Simulation summary

Within r²SCAN with half a core hole, an O atom (of a hydroxyl; neighbours Zn at 1.91 Å (which has 4 O), Ga at 2.13 Å (5 O), In at 2.31 Å (6 O); H at 0.979 Å; 0.98 Å from the defect) at interstitial H (charge +1; as a hydroxyl; nearest metals Zn at 2.2 Å, In at 2.5 Å, In at 2.6 Å, Ga at 2.6 Å and In at 2.7 Å) in amorphous InGaZnO4 (1 eV broadening, energy scale calibrated to ZnO's measured peak) (remark: not checked against measurements; a learned potential made the glass) is found to have a σ_abs at the only O K-edge peak of 1.33 Mb. Within r²SCAN+rVV10, the reaction O-TaCl4* + BH3 → O-TaHCl3* + BH2Cl (ligand swap with a co-reactant; following O-H* + TaCl5 → O-TaCl4* + HCl; the grafted Ta is bonded to one O and one OH of the surface) on α-cristobalite SiO2(101) terminated by 4.9 non-geminal single silanol groups per nm² (surface supercell of 1.63 nm²) (remark: the saddle may be that of another motion) is found to have a d(Ta–H) at the TS (bond formed) of 1.75 Å, a d(B–Cl) at the TS (bond formed) of 1.75 Å, a TS bond length of the H–B bond that is cleaved of 2.41 Å, a TS bond length of the Ta–Cl bond that is cleaved of 3.50 Å and a lower bound on ν‡ (imaginary mode, absolute value) of 116 1/cm.